First-principles data

At the DFT-r2SCAN level, Na3VO4·3H2O (R3) (remark: signs depend on the cell's orientation) shows a Pockels coefficient (r22) of -2.76 pm/V, a Pockels coefficient (r33) of -2.50 pm/V, a Pockels coefficient (r11) of -1.55 pm/V, a Pockels coefficient (r51) of 0.42 pm/V, a Pockels coefficient (r41) of 0.38 pm/V and a Pockels coefficient (r13) of 0.27 pm/V.

At the DFT-r2SCAN level, GaAl(PO4)2 (C2) (remark: signs depend on the cell's orientation) shows a Pockels coefficient (r61) of 0.58 pm/V, a Pockels coefficient (r32) of -0.57 pm/V, a Pockels coefficient (r63) of 0.50 pm/V, a Pockels coefficient (r12) of 0.36 pm/V, a Pockels coefficient (r41) of 0.34 pm/V and a Pockels coefficient (r43) of -0.16 pm/V.